DFT results

Task: estimate the r2SCAN+D3(BJ)-ATM result for a P atom occupying a C lattice site (site 2 of 6) in TiSiC2 (space group P3m1, #156) (1 out of 24) (remark: doubtful: it includes the strain energy of another functional's geometry).
Answer: substitution energy 1.43 eV

Task: estimate the DFT (LDA) result for a Sb atom occupying a Se lattice site (next to 2 Ti and 1 Zr) in a sheet of ordered Zr0.5Ti0.5Se2 (1 out of 24) (remark: doubtful: it includes the strain energy of another functional's geometry).
Answer: substitution energy 2.24 eV

Q: What does DFT-PBEsol give for a Zn atom occupying a Ni lattice site in CoNi3Si8 (space group Pm-3m, #221) (1 out of 6)?
A: The substitution energy is 3.21 eV.

Q: What does DFT (LDA) give for a Cr atom occupying a vanadium lattice site in TiVSi4 (space group P21/m, #11) (1 out of 4) (remark: doubtful: it includes the strain energy of another functional's geometry)?
A: The substitution energy is 0.90 eV.

Task: estimate the PBEsol+D3 result for a Cd atom occupying an Al lattice site (site 3 of 4) in kyanite (Al2SiO5) (space group P-1, #2) (1 out of 8) (remark: doubtful: it includes the strain energy of another functional's geometry).
Answer: substitution energy 7.73 eV

Task: estimate the PET-OMat-S (machine-learned potential) result for Cd substituting for Ir in ThIr (space group Cmcm) (1 in 12).
Answer: substitution energy 1.94 eV

Q: What does DFT-r2SCAN give for Lu substituting for Y in YRu3AlSi (space group P-6m2) (1 in 6) (remark: doubtful: it includes the strain energy of another functional's geometry)?
A: The substitution energy is 0.22 eV.

Task: estimate the DFT-PBEsol result for substitutional La in barium-I (1 out of 32).
Answer: substitution energy 0.69 eV

Q: What does PBE+D3(BJ) give for a P atom occupying a Se lattice site (site 1 of 4) in SnPtS2Se2 (space group P3m1, #156) (1 out of 12) (remark: doubtful)?
A: The substitution energy is 0.63 eV.

Task: estimate the DFT-PBE result for a Sb atom occupying a Ge lattice site (site 2 of 6) in ordered Sn0.25Ge0.375Si0.375 (space group P1, #1) (1 out of 12) (remark: doubtful: it includes the strain energy of another functional's geometry).
Answer: substitution energy 0.58 eV

Q: What does PET-OMat-S (machine-learned potential) give for Cd substituting for Zn in defect chalcopyrite ZnGa2S4 (space group I-4) (1 in 5)?
A: The substitution energy is 0.38 eV.

Task: estimate the DFT (LDA) result for a Bi atom occupying a Si lattice site in ordered Sn0.5Si0.5O2 (space group Cmmm, #65) (1 out of 4) (remark: doubtful: it includes the strain energy of another functional's geometry).
Answer: substitution energy 7.02 eV

Task: estimate the rev-vdW-DF2 result for a Sn atom occupying an Al lattice site in ScAlSe3 (space group P3m1, #156) (1 out of 7).
Answer: substitution energy 2.00 eV

Q: What does PET-OMAD-S (machine-learned potential) give for a Si atom occupying a Sb lattice site (next to 3 Al and 1 In) in ordered In0.5Al0.5Sb (space group R3m, #160) (1 out of 14)?
A: The substitution energy is 0.95 eV.

Task: estimate the PET-MAD-S 1.6 (machine-learned potential) result for a B atom occupying a Si lattice site in zinc silicon nitride (ZnSiN2) (space group R3m, #160) (1 out of 7).
Answer: substitution energy 1.75 eV

Q: What does DFT (LDA) give for a Sb atom occupying a Te lattice site in MoSeTe (space group P-6m2, #187) (1 out of 8) (remark: doubtful: it includes the strain energy of another functional's geometry)?
A: The substitution energy is 1.04 eV.

Task: estimate the DFT-PBEsol result for a Zr atom occupying a Ti lattice site in tetragonal STO (1 out of 8) (remark: doubtful).
Answer: substitution energy -0.31 eV

Q: What does DFT-PBE give for an Al atom occupying a Si lattice site in β-silicon nitride (1 out of 12)?
A: The substitution energy is 1.34 eV.

Q: What does DFT-PBE give for a Se atom occupying an As lattice site in ordered In0.5Al0.5P0.5As0.5 (space group R3m, #160) (1 out of 7) (remark: doubtful: it includes the strain energy of another functional's geometry)?
A: The substitution energy is 0.41 eV.

Q: What does DFT-PBEsol give for a Sn atom occupying a P lattice site (next to 3 Al and 1 Ga) in ordered Ga0.5Al0.5P (space group P3m1, #156) (1 out of 18)?
A: The substitution energy is 2.83 eV.

Task: estimate the DFT-PBE result for a N atom occupying a C lattice site in Li2Fe2CS (space group P4mm, #99) (1 out of 4) (remark: doubtful: it includes the strain energy of another functional's geometry).
Answer: substitution energy -0.57 eV

Q: What does DFT-PBE give for a Na atom occupying a Mg lattice site in ordered Mg0.5Cd0.25Zn0.25O (space group P4/mmm, #123) (1 out of 8)?
A: The substitution energy is 2.27 eV.

Q: What does vdW-DF-cx give for an O atom occupying a N lattice site (site 2 of 2) in Ta5NbN3 (space group Cm, #8) (1 out of 9) (remark: doubtful: it includes the strain energy of another functional's geometry)?
A: The substitution energy is 0.04 eV.

Task: estimate the DFT-PBEsol result for a Se atom occupying a S lattice site in V5S4 (space group I4/m, #87) (1 out of 12).
Answer: substitution energy 0.84 eV